DFT results

HSE06-D3(BJ)//r2SCAN+rVV10 gives the etch step (*O)2SiF2 + CF4(g) → (*O)SiF3 + *OCF3 (CF4 breaking the Si-O back bond) on low-quartz SiO2 (0001) surface covered with geminal silanols at 9.7 OH groups per nm² (1.44 nm² cell) (remark: not checked against measurements) an adsorption energy before reaction (negative if bound) of -0.11 eV, a reaction energy (from the separated reactants to the product) of 2.11 eV and a reaction energy (from the separated reactants to the product, at the best site found) of 1.47 eV.
r2SCAN+rVV10 gives the etch step (*Si)(*SiH)SiF2 + HCl(g) → (*Si)SiClF2 + *SiH2 (HCl breaking the Si-Si chain bond; once the site has reacted with 1 HF) on Si(110) with a single hydrogen atom chemisorbed on each first-layer silicon atom (1.25 nm² cell) (remark: not checked against measurements) an adsorption energy before reaction (negative if bound) of -0.21 eV, a reaction energy (from the separated reactants to the product) of -0.10 eV and a reaction energy (from the separated reactants to the product, at the best site found) of -0.22 eV.